Compound & Symmetry & System & Method & Remark & Top optical phonon [cm-1] \\
\hline
AgBO2 & I-42d & - & DFT-PBEsol & without LO-TO splitting & 943 \\
trigonal TlCdRhCl$_{6}$ & P312 & +1% (10-10) biaxial strain, out-of-plane dimension fixed & DFT-PBEsol & without LO-TO splitting & 319 \\